Computed values

[r2SCAN meta-GGA] a-InGaZnO4 (low density, 4.75 g/cc), O atom (bonded to 1 In and 2 Ga; 3.09 Å from the defect) at an O vacancy holding one H (charge -1; as H on metal; the missing O was bonded to 2 In and 1 Ga; nearest metals Ga at 1.9 Å, In at 2.0 Å, In at 2.2 Å, Zn at 3.3 Å and Zn at 3.4 Å) (remark: such values missed their lab check; a learned potential made the glass; the structure isn't a minimum in HSE06; metals trap two of the electrons, and in HSE06 such forms are almost never as stable as charge +1): ¹⁷O QCC (C_Q) = 5.10 MHz, η (EFG) = 0.50